PET-OMat-S (machine-learned potential) gives TiMoRu3Ir3 (P4mm) (remark: without LO-TO splitting) a highest zone-center phonon frequency of 231 cm⁻¹.